gaseous AsI, name: arsenic monoiodide; G0W0@ωB97X-D3(BJ)//ωB97X-D3(BJ) (remark: not checked against measurements); ionization energy of occupied level 7, counted from the highest, degenerate levels grouped 18.7 eV; ionization energy of occupied level 8, counted from the highest, degenerate levels grouped 22.1 eV
gaseous Ta(OH)2, name: dihydroxotantalum; G0W0@ωB97X-D3(BJ)//ωB97X-D3(BJ) (remark: not checked against measurements; a ground state's spin is unsure); ionization energy of occupied level 7, counted from the highest, degenerate levels grouped 18.8 eV; ionization energy of occupied level 8, counted from the highest, degenerate levels grouped 30.3 eV; ionization energy of occupied level 9, counted from the highest, degenerate levels grouped 31.2 eV
gaseous CH2FCH2F, name: 1,2-difluoroethane; G0W0@ωB97X-D3(BJ)//ωB97X-D3(BJ); ionization energy of occupied level 7, counted from the highest, degenerate levels grouped 18.3 eV; ionization energy of occupied level 8, counted from the highest, degenerate levels grouped 18.3 eV
gaseous Si(NHtBu)2, name: bis(tert-butylamido)silicon; G0W0@ωB97X-D3(BJ)//ωB97X-D3(BJ); ionization energy of occupied level 7, counted from the highest, degenerate levels grouped 12.2 eV; ionization energy of occupied level 8, counted from the highest, degenerate levels grouped 13.2 eV; ionization energy of occupied level 9, counted from the highest, degenerate levels grouped 13.2 eV; ionization energy of occupied level 10, counted from the highest, degenerate levels grouped 13.5 eV; ionization energy of occupied level 11, counted from the highest, degenerate levels grouped 13.9 eV; ionization energy of occupied level 12, counted from the highest, degenerate levels grouped 14.4 eV
gaseous Zr(MeCp)2, name: bis(methylcyclopentadienyl)zirconium; G0W0@ωB97X-D3(BJ)//ωB97X-D3(BJ) (remark: not checked against measurements); ionization energy of occupied level 7, counted from the highest, degenerate levels grouped 9.0 eV; ionization energy of occupied level 8, counted from the highest, degenerate levels grouped 12.0 eV; ionization energy of occupied level 9, counted from the highest, degenerate levels grouped 12.2 eV; ionization energy of occupied level 10, counted from the highest, degenerate levels grouped 12.5 eV; ionization energy of occupied level 11, counted from the highest, degenerate levels grouped 13.0 eV; ionization energy of occupied level 12, counted from the highest, degenerate levels grouped 13.3 eV
gaseous ZnPh, name: phenylzinc; G0W0@ωB97X-D3(BJ)//ωB97X-D3(BJ) (remark: not checked against measurements); ionization energy of occupied level 7, counted from the highest, degenerate levels grouped 13.4 eV; ionization energy of occupied level 8, counted from the highest, degenerate levels grouped 14.4 eV; ionization energy of occupied level 9, counted from the highest, degenerate levels grouped 14.7 eV; ionization energy of occupied level 10, counted from the highest, degenerate levels grouped 15.3 eV; ionization energy of occupied level 11, counted from the highest, degenerate levels grouped 16.6 eV; ionization energy of occupied level 12, counted from the highest, degenerate levels grouped 16.8 eV
gaseous Hf(tBu)Cl3, name: (tert-butyl)trichlorohafnium; G0W0@ωB97X-D3(BJ)//ωB97X-D3(BJ) (remark: not checked against measurements); ionization energy of occupied level 7, counted from the highest, degenerate levels grouped 13.7 eV; ionization energy of occupied level 8, counted from the highest, degenerate levels grouped 14.1 eV; ionization energy of occupied level 9, counted from the highest, degenerate levels grouped 15.4 eV; ionization energy of occupied level 10, counted from the highest, degenerate levels grouped 15.8 eV; ionization energy of occupied level 11, counted from the highest, degenerate levels grouped 18.2 eV; ionization energy of occupied level 12, counted from the highest, degenerate levels grouped 22.6 eV
gaseous Se(NH2)(NHtBu), name: amido(tert-butylamido)selenium; G0W0@ωB97X-D3(BJ)//ωB97X-D3(BJ); ionization energy of occupied level 7, counted from the highest, degenerate levels grouped 13.3 eV; ionization energy of occupied level 8, counted from the highest, degenerate levels grouped 13.7 eV; ionization energy of occupied level 9, counted from the highest, degenerate levels grouped 14.1 eV; ionization energy of occupied level 10, counted from the highest, degenerate levels grouped 14.7 eV; ionization energy of occupied level 11, counted from the highest, degenerate levels grouped 15.5 eV; ionization energy of occupied level 12, counted from the highest, degenerate levels grouped 16.2 eV
gaseous TaH2F3, name: trifluorodihydridotantalum; G0W0@ωB97X-D3(BJ)//ωB97X-D3(BJ) (remark: not checked against measurements); ionization energy of occupied level 7, counted from the highest, degenerate levels grouped 17.1 eV; ionization energy of occupied level 8, counted from the highest, degenerate levels grouped 17.2 eV; ionization energy of occupied level 9, counted from the highest, degenerate levels grouped 17.7 eV; ionization energy of occupied level 10, counted from the highest, degenerate levels grouped 36.2 eV; ionization energy of occupied level 11, counted from the highest, degenerate levels grouped 37.1 eV
gaseous Ir(OAc)2, name: bis(acetato)iridium; G0W0@ωB97X-D3(BJ)//ωB97X-D3(BJ) (remark: not checked against measurements); ionization energy of occupied level 7, counted from the highest, degenerate levels grouped 9.5 eV; ionization energy of occupied level 8, counted from the highest, degenerate levels grouped 11.4 eV; ionization energy of occupied level 9, counted from the highest, degenerate levels grouped 11.8 eV; ionization energy of occupied level 10, counted from the highest, degenerate levels grouped 12.0 eV; ionization energy of occupied level 11, counted from the highest, degenerate levels grouped 12.3 eV; ionization energy of occupied level 12, counted from the highest, degenerate levels grouped 12.6 eV
gaseous Ge(NH2)4, name: tetraaminogermane; G0W0@ωB97X-D3(BJ)//ωB97X-D3(BJ); ionization energy of occupied level 7, counted from the highest, degenerate levels grouped 16.6 eV; ionization energy of occupied level 8, counted from the highest, degenerate levels grouped 17.9 eV
gaseous Y(OEt)3, name: triethoxoyttrium; G0W0@ωB97X-D3(BJ)//ωB97X-D3(BJ) (remark: not checked against measurements); ionization energy of occupied level 7, counted from the highest, degenerate levels grouped 15.0 eV; ionization energy of occupied level 8, counted from the highest, degenerate levels grouped 15.3 eV; ionization energy of occupied level 9, counted from the highest, degenerate levels grouped 15.6 eV; ionization energy of occupied level 10, counted from the highest, degenerate levels grouped 19.6 eV; ionization energy of occupied level 11, counted from the highest, degenerate levels grouped 19.8 eV; ionization energy of occupied level 12, counted from the highest, degenerate levels grouped 23.4 eV
gaseous MnOF2, name: difluorooxomanganese; G0W0@ωB97X-D3(BJ)//ωB97X-D3(BJ) (remark: not checked against measurements); ionization energy of occupied level 7, counted from the highest, degenerate levels grouped 14.9 eV; ionization energy of occupied level 8, counted from the highest, degenerate levels grouped 15.3 eV; ionization energy of occupied level 9, counted from the highest, degenerate levels grouped 16.0 eV; ionization energy of occupied level 10, counted from the highest, degenerate levels grouped 16.5 eV; ionization energy of occupied level 11, counted from the highest, degenerate levels grouped 16.5 eV; ionization energy of occupied level 12, counted from the highest, degenerate levels grouped 16.7 eV
gaseous Cu(dmae)2, name: bis(2-dimethylaminoethoxo)copper; G0W0@ωB97X-D3(BJ)//ωB97X-D3(BJ) (remark: not checked against measurements); ionization energy of occupied level 7, counted from the highest, degenerate levels grouped 9.8 eV; ionization energy of occupied level 8, counted from the highest, degenerate levels grouped 9.8 eV; ionization energy of occupied level 9, counted from the highest, degenerate levels grouped 10.0 eV; ionization energy of occupied level 10, counted from the highest, degenerate levels grouped 10.2 eV; ionization energy of occupied level 11, counted from the highest, degenerate levels grouped 10.5 eV; ionization energy of occupied level 12, counted from the highest, degenerate levels grouped 10.8 eV
gaseous TaCl3(NEtMe), name: trichloro(ethylmethylamido)tantalum; G0W0@ωB97X-D3(BJ)//ωB97X-D3(BJ) (remark: not checked against measurements); ionization energy of occupied level 7, counted from the highest, degenerate levels grouped 12.6 eV; ionization energy of occupied level 8, counted from the highest, degenerate levels grouped 12.7 eV; ionization energy of occupied level 9, counted from the highest, degenerate levels grouped 13.0 eV; ionization energy of occupied level 10, counted from the highest, degenerate levels grouped 13.3 eV; ionization energy of occupied level 11, counted from the highest, degenerate levels grouped 13.5 eV; ionization energy of occupied level 12, counted from the highest, degenerate levels grouped 13.6 eV
gaseous Et2S, name: diethyl sulfide; G0W0@ωB97X-D3(BJ)//ωB97X-D3(BJ); ionization energy of occupied level 7, counted from the highest, degenerate levels grouped 13.9 eV; ionization energy of occupied level 8, counted from the highest, degenerate levels grouped 14.7 eV; ionization energy of occupied level 9, counted from the highest, degenerate levels grouped 15.8 eV; ionization energy of occupied level 10, counted from the highest, degenerate levels grouped 16.2 eV; ionization energy of occupied level 11, counted from the highest, degenerate levels grouped 18.7 eV
gaseous TaCl4(NMe2), name: tetrachloro(dimethylamido)tantalum; G0W0@ωB97X-D3(BJ)//ωB97X-D3(BJ) (remark: not checked against measurements); ionization energy of occupied level 7, counted from the highest, degenerate levels grouped 13.2 eV; ionization energy of occupied level 8, counted from the highest, degenerate levels grouped 13.7 eV; ionization energy of occupied level 9, counted from the highest, degenerate levels grouped 14.2 eV; ionization energy of occupied level 10, counted from the highest, degenerate levels grouped 14.5 eV; ionization energy of occupied level 11, counted from the highest, degenerate levels grouped 15.1 eV; ionization energy of occupied level 12, counted from the highest, degenerate levels grouped 16.5 eV
gaseous AgS, name: silver monosulfide; G0W0@ωB97X-D3(BJ)//ωB97X-D3(BJ) (remark: not checked against measurements); ionization energy of occupied level 7, counted from the highest, degenerate levels grouped 13.4 eV; ionization energy of occupied level 8, counted from the highest, degenerate levels grouped 19.4 eV; ionization energy of occupied level 9, counted from the highest, degenerate levels grouped 20.6 eV
gaseous TiMe2, name: dimethyltitanium; G0W0@ωB97X-D3(BJ)//ωB97X-D3(BJ) (remark: not checked against measurements); ionization energy of occupied level 7, counted from the highest, degenerate levels grouped 21.1 eV
gaseous OsF4, name: osmium tetrafluoride; G0W0@ωB97X-D3(BJ)//ωB97X-D3(BJ) (remark: not checked against measurements; a ground state's spin is unsure); ionization energy of occupied level 7, counted from the highest, degenerate levels grouped 15.3 eV; ionization energy of occupied level 8, counted from the highest, degenerate levels grouped 15.6 eV; ionization energy of occupied level 9, counted from the highest, degenerate levels grouped 15.9 eV; ionization energy of occupied level 10, counted from the highest, degenerate levels grouped 15.9 eV; ionization energy of occupied level 11, counted from the highest, degenerate levels grouped 16.2 eV; ionization energy of occupied level 12, counted from the highest, degenerate levels grouped 17.3 eV
gaseous SiMe3(OMe), name: methoxytrimethylsilane; G0W0@ωB97X-D3(BJ)//ωB97X-D3(BJ); ionization energy of occupied level 7, counted from the highest, degenerate levels grouped 14.4 eV; ionization energy of occupied level 8, counted from the highest, degenerate levels grouped 14.9 eV; ionization energy of occupied level 9, counted from the highest, degenerate levels grouped 15.5 eV; ionization energy of occupied level 10, counted from the highest, degenerate levels grouped 17.1 eV
gaseous Hf(OMe)4(OMe2), name: (dimethyl ether)tetramethoxohafnium; G0W0@ωB97X-D3(BJ)//ωB97X-D3(BJ) (remark: not checked against measurements); ionization energy of occupied level 7, counted from the highest, degenerate levels grouped 14.4 eV; ionization energy of occupied level 8, counted from the highest, degenerate levels grouped 14.5 eV; ionization energy of occupied level 9, counted from the highest, degenerate levels grouped 14.7 eV; ionization energy of occupied level 10, counted from the highest, degenerate levels grouped 14.8 eV; ionization energy of occupied level 11, counted from the highest, degenerate levels grouped 15.0 eV; ionization energy of occupied level 12, counted from the highest, degenerate levels grouped 15.2 eV